DFT results

Within r2SCAN meta-GGA, a sheet of Bi2S3 (-1% biaxial strain in its plane) (remark: without LO-TO splitting) is found to have a top zone-centre optical mode of 297 cm-1. Within GGA-PBEsol, scandium indium aluminum nitride (Sc3In2Al3N8) (Cm, No. 8) (67% unlike-species pairs, Cm ordering) is found to have a formation energy per atom of -1.1 eV per atom. Within PBEsol+U, La2FeScO6 (P4/mmm) is found to have an average DOS within approximately ±0.2 eV of the Fermi level of 0.395 states/eV per atom and a spin polarization P close to the Fermi level of -77.42 %. SnSi3Ge4 (I212121, No. 24) was studied in GGA-PBE, where its volume equals 24 Å3/atom. A two-dimensional (2D) nanosheet of SnGeBi4Te8 was studied in HSE06 hybrid DFT, where its calculated min. direct gap equals 1.258 eV. cobalt vanadium fluoride (CoVF5) (C2/c, No. 15) was studied in r2SCAN meta-GGA, where its largest single-site spin moment (m_max) equals 2.780 Bohr magnetons. Within MACE-MPA-0 (machine-learned potential), Ta5NbN3 (Cm) is found to have a formation energy per atom of -0.9 eV per atom. Within PET-OMat-S (machine-learned potential), copper manganese gallium telluride (Cu2MnGaTe4) (I-4, No. 82) (ε_biax = +0.8% in the (001) plane) is found to have a volume of 28 Å3/atom. Within optB88-vdW, iridium palladium germanide (IrPdGe2) (Pmc21, No. 26) is found to have a calculated band gap Eg of 0.0 eV. Within WC, 4H diamond (C) (P63/mmc, No. 194) is found to have a Debye temperature from elastic constants of 2227 K. In the lab, C (diamond, Fd-3m) shows a Debye temperature of 1860 K (approximate value). A sheet of Cr3Se4 was studied in RPBE, where its average DOS within approximately ±0.2 eV of the Fermi level equals 0.456 states/eV per atom, its spin polarization P close to the Fermi level equals 97.89 % and its largest single-site spin moment (m_max) equals 3.548 Bohr magnetons. Within WC, intermetallic Au5Pd3Sn8 (P-3m1, No. 164) is found to have a calculated band gap Eg of 0.0 eV. potassium magnesium antimonide (KMgSb) (P4/nmm, No. 129) (ε_biax = -1.5% in the (110) plane) was studied in HSE06@PBE, where its calculated min. direct gap equals 1.933 eV. Within PET-OMAD-S (machine-learned potential), intermetallic TiTa (Cmmm, No. 65) is found to have a Hill shear modulus of 16.15 GPa, a VRH Young's modulus of 46.57 GPa, a polycrystalline Poisson's ratio ν (Hill average) of 0.442, a polycrystalline longitudinal elastic wave velocity vl of 3.724 km/s, a polycrystalline shear wave velocity of 1.202 km/s and a Debye temperature from elastic constants of 158.4 K. Within GGA-PBEsol, As3Sb (Pm) (+1.6% uniaxial strain along [001], other dimensions held) is found to have an elastic strain energy of 2.284 meV per atom and an applied uniaxial stress (σ > 0 for tension) of 1.904 GPa. face-centered cubic Ir (ε_biax = +1.5% in the (111) plane) was studied in SevenNet-0 (machine-learned potential), where its elastic strain energy equals 7.066 meV per atom and its mean in-plane normal stress in the tension-positive convention equals 5.002 GPa. tetragonal BaO2 (ε_[110] = +3%, uniaxial) was studied in GGA-PBE, where its calculated band gap Eg equals 2.3 eV. Ge3Si3N8 (C2, No. 5) (-3% [001] uniaxial strain, lateral dimensions fixed) was studied in GGA-PBEsol, where its average electron effective mass equals 0.46 m₀. Within r2SCAN meta-GGA, titanium tantalum ruthenium silicide (TiTaRu2Si4) (P2/m, No. 10) (remark: doubtful: it includes the strain energy of another functional's geometry) is found to have a formation energy per atom of -0.5 eV per atom. Within GGA-PBEsol, aluminum scandium tantalum oxide (AlScTa2O8) (P2, No. 3) (at p = 12 GPa) is found to have a cell length a of 4.599 Å, a cell length b of 5.456 Å, a c-axis length of 4.902 Å, a crystal density of 7.585 g/cm3, an average nearest-neighbor distance of 1.900 Å and a shortest bond length from Al to its first coordination sphere of 1.872 Å. Within GGA-PBEsol, AgCrF3 (I4/mcm) (no spin) is found to have an average DOS within approximately ±0.2 eV of the Fermi level of 1.480 states/eV per atom and an E − E(FM start) of 1805 meV per Cr atom. Ta2Mo2SSe7 (P3m1) was studied in r2SCAN+rVV10 (remark: doubtful: it includes the strain energy of another functional's geometry), where its formation energy per atom equals -0.9 eV per atom. Within vdW-DF-C09, AgAsCl4 (P-1, No. 2) is found to have a formation energy per atom of -0.6 eV per atom. rutile NiF2 (P42/mnm) (+2.4% biaxial strain in the (001) plane) was studied in GGA-PBEsol, where its (001) out-of-plane strain equals -2.173 %.